With DFT (PBEsol), we obtain for monoclinic Sc2Te2O6ClF (Pm) a lowest optical phonon at the zone centre (negative if imaginary) of 50.94 cm⁻¹, a mean electronic relative permittivity of 3.803 and a long-wavelength refractive index (mean over directions) of 1.950.

With r²SCAN0, we obtain for trigonal GaAlBAs3 (P3m1) (2.5 GPa) a calculated band gap of 1.99 eV.

Calculations on WRu2Pd (P4/mmm) with DFT (PBEsol) (remark: without LO-TO splitting) yield a highest zone-center phonon frequency of 228 cm⁻¹.

Calculations on CsRb2Ir3S6 (Cm) (+1% biaxial strain in the (001) plane) with r2SCAN meta-GGA (remark: without LO-TO splitting) yield a highest zone-center phonon frequency of 359 cm⁻¹.

Calculations on monoclinic HfSnSe3S (Cm) with HSE06+D3(BJ) yield a volume of 23.8 Å³ per atom.

With PBEsol+SOC, we obtain for tetragonal Ag10CoNi (I4/mmm) a net magnetic moment of 0.16 μB per atom.

Calculations on tetragonal LaAuZnAl2 (I-4m2) with HSE06 hybrid DFT yield a formation energy of -0.62 eV per atom.

With LDA (VWN), we obtain for tetragonal YNb2Al4 (I4/mmm) a density of states within about 0.2 eV of the Fermi level of 0.568 states/eV per atom.

With r²SCAN+SOC, we obtain for hexagonal Ti2HfC (P63/mmc) a density of states within about 0.2 eV of the Fermi level of 0.612 states/eV per atom.

With r2SCAN meta-GGA, we obtain for orthorhombic Zr2GaP (Cmcm) a lowest optical phonon at the zone centre (negative if imaginary) of 74.07 cm⁻¹.

With DFT (PBEsol), we obtain for rhombohedral CdZn3Se4 (R3m) (3 GPa) (remark: without LO-TO splitting) a highest zone-center phonon frequency of 249 cm⁻¹.

Calculations on trigonal ScTlGeCl6 (P312) with GLLB-SC yield a hole mass (harmonic mean over directions) of 2.546 m_e.